[DFT-r2SCAN] tetragonal Au3V (P4/nmm, no. 129), (001) facet, 13.3 Å thick film: average distance from each atom to its closest neighbor = 2.728 angstrom, film thickness (nucleus to nucleus) = 11.63 angstrom, closest atom–atom distance = 2.525 angstrom
[DFT-r2SCAN] rhombohedral AlGa2Pd4Sc (R-3m, no. 166), (10-10) facet, 5.1 Å thick film: average distance from each atom to its closest neighbor = 2.545 angstrom, film thickness (nucleus to nucleus) = 4.051 angstrom, closest atom–atom distance = 2.471 angstrom
[DFT-HSE06] orthorhombic Zn4CdS5 (Imm2, no. 44), (100) facet, 5.8 Å thick film: average distance from each atom to its closest neighbor = 2.309 angstrom, film thickness (nucleus to nucleus) = 4.327 angstrom, closest atom–atom distance = 2.263 angstrom
[DFT-PBEsol] AgCu2, (11-20) film, about 8 Å thick ({211} on the underlying cubic axes), with Pt for the outermost Ag: average distance from each atom to its closest neighbor = 2.529 angstrom, height difference Δz between the highest and lowest atoms = 7.320 angstrom, first-neighbor distance from a substitutional site to the film's host atoms = 2.500 angstrom
[DFT-r2SCAN] Ag5Al2 (I4/mmm), (110) surface, 6.5 Å film: average distance from each atom to its closest neighbor = 2.712 angstrom, film thickness (nucleus to nucleus) = 4.441 angstrom, closest atom–atom distance = 2.678 angstrom
[DFT-HSE06] monoclinic SnLa2BaO6 (P21/c, no. 14), (001) facet, 4.4 Å thick film: average distance from each atom to its closest neighbor = 2.136 angstrom, film thickness (nucleus to nucleus) = 3.683 angstrom, closest atom–atom distance = 2.037 angstrom
[DFT-r2SCAN] orthorhombic Pt2MoSiGe2 (Pmc21, no. 26), (010) facet, 9.3 Å thick film: average distance from each atom to its closest neighbor = 2.461 angstrom, film thickness (nucleus to nucleus) = 7.943 angstrom, closest atom–atom distance = 2.363 angstrom
[DFT-r2SCAN] tetragonal Ga2MoNb2 (P4/mbm, no. 127), (100) facet, 10.1 Å thick film: average distance from each atom to its closest neighbor = 2.593 angstrom, film thickness (nucleus to nucleus) = 9.168 angstrom, closest atom–atom distance = 2.481 angstrom
[DFT-r2SCAN] CaSc4Zn5 (P4/mmm), (101) surface, 6.6 Å film: average distance from each atom to its closest neighbor = 2.802 angstrom, film thickness (nucleus to nucleus) = 5.812 angstrom, closest atom–atom distance = 2.673 angstrom
[DFT-r2SCAN] ScZr5Ru4 (P4/mmm), (101) surface, 12.7 Å film: average distance from each atom to its closest neighbor = 2.745 angstrom, film thickness (nucleus to nucleus) = 11.97 angstrom, closest atom–atom distance = 2.484 angstrom
[DFT-r2SCAN] orthorhombic Cu3NiPt (Imm2, no. 44), (010) facet, 7.0 Å thick film: average distance from each atom to its closest neighbor = 2.454 angstrom, film thickness (nucleus to nucleus) = 5.355 angstrom, closest atom–atom distance = 2.392 angstrom
[r2SCAN+D3(BJ)] monoclinic Ti2Hf3Se8Te2 (Cm, no. 8), two-dimensional crystal, 1 monolayer: average distance from each atom to its closest neighbor = 2.625 angstrom, height difference Δz between the highest and lowest atoms = 3.439 angstrom, cell parameter a = 3.711 angstrom, b-axis length = 32.22 angstrom